Calculated properties

With r²SCAN ΔSCF on r²SCAN+rVV10 geometries, we obtain for a surface Hf atom (bonded to 3 O and 5 F; 2.1 Å below the adsorbate-free surface's top heavy atom) beside intact adsorbed HfCl4 on F-terminated m-HfO2(-111) (18.3 F nm⁻²) (coverage 0.76 per nm²) (remark: its lab check passed, but had no case like this; the surface is metastable, as it has a lower form; partly dissociated, with a bond stretched by over 18%; its calibration, in a metal, may not carry over; a bond of the surface opens; less sure for a transition metal in a compound) an E_B(Hf 4f7/2) (adsorbate-free surface E_vac = 0, calibrated to one experimental line) of 24.93 eV.